DFT results

Crystal & Symmetry & System & Theory & Vibrational energy ħω of P in the fixed host (lowest of three modes) [meV] & Vibrational energy ħω of P in the fixed host (middle of three modes) [meV] & Vibrational energy ħω of P in the fixed host (highest of three modes) [meV] \\
\hline
Ni & No. 225 & phosphorus interstitial, FM state, most stable position, P 6-fold coordinated to Ni & RPBE & 53 & 53 & 53 \\